Task: estimate the r2SCAN result for a (210)-oriented surface of rock-salt RbF in Fm-3m.
Answer: surface energy 0.31 J/m²

Q: What does r2SCAN give for the (131) surface of CsAgI2 in Cmcm (remark: perhaps lowered by a distortion)?
A: The surface energy is 0.20 J/m².

Task: estimate the r2SCAN+rVV10 result for a (100)-oriented surface of ordered Mg0.5Cd0.5As4 in P-1.
Answer: surface energy 0.64 J/m²

Q: What does r2SCAN give for a (103)-oriented surface of MoC in P42mc?
A: The surface energy is 3.52 J/m².

Q: What does r2SCAN give for a (11-2)-oriented surface of SrTa2H6 in Cc?
A: The surface energy is 1.05 J/m².

Q: What does r2SCAN give for a (-112)-oriented surface of Ca2Fe3IrGe4 in P1?
A: The surface energy is 1.06 J/m².

Task: estimate the r2SCAN+rVV10 result for the (10-1) surface of KC12(PF6) in P-1 (remark: perhaps lowered by a distortion).
Answer: surface energy 2.13 J/m²

Task: estimate the r2SCAN+rVV10 result for a (110)-oriented surface of LaNdMn2As2Te2 in Pmm2.
Answer: surface energy 1.17 J/m²

Q: What does r2SCAN give for a (111)-oriented surface of NbWMn2 in Fm-3m (no spin)?
A: The surface energy is 3.06 J/m².

Task: estimate the r2SCAN result for a (100)-oriented surface of Li6SrLa4V8O24 in P2.
Answer: surface energy 1.08 J/m²

Q: What does r2SCAN give for a (11-2)-oriented surface of Ta4Mn5CoAl2 in C2/m?
A: The surface energy is 2.68 J/m².

Task: estimate the r2SCAN+rVV10 result for a (210)-oriented surface of C5H4 in I-42m.
Answer: surface energy 0.18 J/m²